First-principles data

P-3m1 Ge2Sb2Te5(0001)/P63/mmc MnTe(0001) interface by r2SCAN+rVV10 -> work of separation W_sep 0.21 J m⁻², minimum interfacial distance 4.04 Å, interface dipole barrier -0.28 eV
Fm-3m PbF2(110) on Pm-3m KZnF3(110) by r2SCAN+rVV10 with HSE06 band edges -> band offset VBM(PbF2) − VBM(KZnF3) 0.49 eV
P4/mmm NbIr(101)/I-42d AgInSe2(101) contact by r2SCAN+rVV10 with HSE06 band edges (remark: this method failed a lab check: a barrier's change between two metals on one substrate) -> E_c − E_F at the interface 0.00 eV, E_F − E_v at the interface 0.88 eV
Fm-3m LaSb(100)/P63/mmc LiO(10-12) interface by r2SCAN+rVV10 -> minimum interfacial distance 2.07 Å, interface dipole barrier -0.36 eV
a-Hf0.7Pr0.3O1.35N0.34/GaN insulator-semiconductor interface by r2SCAN (remark: a learned potential made the glass) -> density ρ of the insulating film 8.436 g/cm3, ε_∞ of the gate dielectric 4.737
R-3m RbLaS2(0001)/P43212 SiO2(100) interface by r2SCAN+rVV10 -> minimum interfacial distance 2.13 Å, interface dipole barrier -7.46 eV
a-Al2O3 with a crystalline Zr3NbC4 metal gate, interfacial oxygen 2 nm⁻² by r2SCAN with HSE06 band edges (remark: a learned potential made the glass; doubtful) -> E_F − E_v at the interface 4.651 eV
substitutional B on Ge or Si sites at the Ge/Si(001) interface, 1.69×10¹⁴ cm⁻² by r2SCAN -> dopant energy on the Ge lattice site in the second Ge atomic layer from the interface, relative to the primary interface site 0.04 eV, substitutional impurity energy in the bulk of the germanium, referenced to the principal interfacial site -0.11 eV
Immm Ti3B4(001)/R-3m PtCoO2(01-12) interface by r2SCAN+rVV10 -> work of separation W_sep 3.43 J m⁻², minimum interfacial distance 1.90 Å, ΔΦ (Ti3B4 relative to PtCoO2) -1.28 eV
R3c LiTaO3(11-20)/P41212 MgAs4(103) interface by r2SCAN+rVV10 -> work of separation W_sep 0.81 J m⁻², minimum interfacial distance 1.84 Å, interface dipole barrier -1.05 eV
In0.125Al0.375Ga0.5N/In0.1875Al0.8125N heterojunction on ZnO(0001) by HSE06 + SOC -> band offset CBM(In0.1875Al0.8125N) − CBM(In0.125Al0.375Ga0.5N) 0.309 eV, theoretical band gap E_g of In0.125Al0.375Ga0.5N 3.211 eV, theoretical band gap E_g of In0.1875Al0.8125N 3.665 eV
Au(111) deposited on Li2O(111) by r2SCAN+rVV10 -> interfacial spacing d 2.51 Å
Re(0001) deposited on Ta-ended Ta2N(10−11) by r2SCAN+rVV10 -> work of separation W_sep 5.14 J m⁻², work of adhesion (limited to the metal's work of cohesion) 5.14 J m⁻², equilibrium wetting angle θ_eq 53 °, interfacial spacing d 1.74 Å
Si(110)/TiCu2Al interface by r2SCAN with HSE06 band edges (remark: this method failed its lab check) -> E_c − E_F at the interface 0.39 eV, E_F − E_v at the interface 0.73 eV
F-43m TiPtGe(110)/Pm-3m CsPbBr3(110) interface by r2SCAN+rVV10 -> work of separation W_sep 1.02 J m⁻², minimum interfacial distance 2.45 Å, interface dipole barrier -1.05 eV
Pm-3m LaMg(100)/P63mc BeO(10-10) interface by r2SCAN+rVV10 -> minimum interfacial distance 2.61 Å, interface dipole barrier -0.13 eV